| Formula | System | Functional | Remark | Entropy of reaction at 298 K and 1 bar [J/(mol K)] | Zero-point energy correction to the reaction enthalpy [kJ mol⁻¹] |
|---|---|---|---|---|---|
| formation of MoH(SiH$_{3}$O)Cl$_{4}$ from MoOCl$_{4}$ and SiH$_{4}$ via gas-phase addition | - | ωB97X-D3(BJ) | a species has a lower, rearranged form | -128.9 | 11.0 |
| gas-phase reaction Si(CH3)3(N(CH3)2) + Si(NH2)(OSiH3)3 → Si(CH3)3(NH2) + Si(OSiH3)3(N(CH3)2) | second reactant: a molecular model of an amino group on oxide; surface modeled: silicon oxynitride | ωB97X-D3(BJ) | - | -1.1 | 0.0 |
| gas-phase protolysis Al(N(CH3)2)3 + HCl → Al(N(CH3)2)2Cl + HN(CH3)2 | - | ωB97X-D3(BJ) | - | 39.9 | 13.8 |
| gas-phase ligand exchange Pt(acac)2 + BH3 → PtH(acac) + BH2OC(CH3)(CHC(CH3)(O)) | acac: acetylacetonate | ωB97X-D3(BJ) | - | 69.9 | 6.8 |
| the gas-phase reaction Al(CH3CH(CH3)O)(CH3)2 + cyclo[NHSiH2NHSiH2] → Al(NHSiH2NHSiH2OCH(CH3)2)(CH3)2 | second reactant: a molecular model of a silazane ring of two Si; surface modeled: silicon nitride | ωB97X-D3(BJ) | the new group bends back onto the metal, which a surface may not allow; a structure keeps a stray imaginary mode; the bond is only partly broken in the product | -202.4 | 10.6 |
| gas-phase ligand exchange Ti(N(CH3)2)3Cp + AlH3 → TiH(N(CH3)2)2Cp + AlH2(N(CH3)2) | - | ωB97X-D3(BJ) | - | 17.0 | 6.8 |
| the gas-phase reaction NH3 + cyclo[CH2SiH2CH2SiH2] → CH3SiH2CH2SiH2NH2 | second reactant: a molecular model of a carbosilane ring of two Si; surface modeled: a low-k organosilicate | ωB97X-D3(BJ) | - | -114.7 | 7.8 |
| gas-phase abstraction Ni(tmeda)Cl2 + SiH3 → Ni(tmeda)Cl + SiH3Cl | tmeda: tetramethylethylenediamine | ωB97X-D3(BJ) | - | 11.7 | 5.5 |
| gas-phase oxidative addition of CH$_{3}$OH to Ir(acac) to form IrH(CH$_{3}$O)(acac) | acac: acetylacetonate | ωB97X-D3(BJ) | - | -160.7 | -2.9 |
| gas-phase reaction Hf(CH3)2Cp2 + SiF(OH)(OSiH3)2 → Hf(OSiF(OSiH3)2)(CH3)Cp2 + CH4 | second reactant: a molecular model of a silanol beside a fluoride; surface modeled: silica | ωB97X-D3(BJ) | - | -75.2 | 4.0 |
| the gas-phase ligand exchange Cu(iPr-amd) + BH3 → CuH + BH2N(C(CH3)(NCH(CH3)2))(CH(CH3)2) | iPr-amd: N,N'-diisopropylacetamidinate | ωB97X-D3(BJ) | - | -4.6 | 4.6 |
| the gas-phase abstraction Ru(acac)2(CO)2 + H → Ru(CH3C(O)CHC(CH2)O)(acac)(CO)2 + H2 | acac: acetylacetonate | ωB97X-D3(BJ) | - | 18.2 | -8.5 |
| homogeneous gas reaction AlCl3 + SiCl3 → AlCl2 + SiCl4 (abstraction route) | - | ωB97X-D3(BJ) | - | -12.0 | 0.5 |
| gas-phase ligand exchange MoH2Cp2 + AlCl3 → MoH2CpCl + AlCpCl2 | - | ωB97X-D3(BJ) | - | 48.2 | -4.2 |
| the gas-phase abstraction RhCl(CO)2 + CH3 → Rh(CO)2 + CH3Cl | - | ωB97X-D3(BJ) | - | -2.9 | 14.6 |
| gas-phase reaction Mo(CO)5 + Si(NH2)(OSiH3)3 → MoH(NHSi(OSiH3)3)(CO)5 | second reactant: a molecular model of an amino group on oxide; surface modeled: silicon oxynitride | ωB97X-D3(BJ) | the pair has a much lower bound form, so the molecule may stay on the site instead; the product's new H bridges the metal and a ligand's carbon | -200.3 | -4.8 |
| gas-phase oxidative addition Ir(acac)(CO)2 + N2H4 → Ir(acac)(NH2)2(CO)2 | acac: acetylacetonate | ωB97X-D3(BJ) | - | -154.4 | -3.4 |
| gas-phase protolysis Ir(MeCp)(chd) + CH3OH → Ir(CH3O)(chd) + MeCpH | MeCpH: 1-methylcyclopentadiene, chd: 1,3-cyclohexadiene | ωB97X-D3(BJ) | - | 30.4 | -2.5 |
| gas-phase protolysis Rh(Me-amd)(CO)2 + HI → RhI(CO)2 + HMe-amd | HMe-amd: N,N'-dimethylacetamidine, Me-amd: N,N'-dimethylacetamidinate | ωB97X-D3(BJ) | - | 41.5 | 13.7 |
| metathesis reaction MoI$_{4}$ + SiH$_{2}$Cl$_{2}$ → MoClI$_{3}$ + SiH$_{2}$ClI in the gas phase | - | ωB97X-D3(BJ) | - | 24.1 | -0.7 |
| gas-phase reaction HN(CH3)2 + Si(OCH3)(OSiH3)3 → Si(OH)(OSiH3)3 + N(CH3)3 | second reactant: a molecular model of a methoxy group; surface modeled: silica | ωB97X-D3(BJ) | - | -17.7 | -1.9 |
| gas-phase oxidative addition CoCp(CO) + NH3 → CoH(NH2)Cp(CO) | - | ωB97X-D3(BJ) | - | -163.1 | 4.7 |
| the gas-phase ligand exchange RhCl3 + BH3 → RhHCl2 + BH2Cl | - | ωB97X-D3(BJ) | a ground state's spin is unsure | 30.8 | 0.1 |
| metathesis reaction BBr$_{3}$ + Al(CH$_{3}$)$_{3}$ → BBr$_{2}$CH$_{3}$ + Al(CH$_{3}$)$_{2}$Br in the gas phase | - | ωB97X-D3(BJ) | - | 13.9 | 6.1 |